Calculated properties

MgHgCd2Se4 (space group I-42m); the RPA on the bulk modulus (on r²SCAN's orbitals); bulk modulus by the RPA: 53.4 GPa
monoclinic TlNa3F6 (space group P21/c); r2SCAN; bulk modulus: 41 GPa
AgPS3 (space group C2/m); r²SCAN+rVV10; bulk modulus: 27 GPa
tetragonal MnBa2O4 (space group I4/mmm); r2SCAN; density: 6.41 g/cm³; energy above competing phases: 30 meV/atom; cohesive energy: 5.32 eV/atom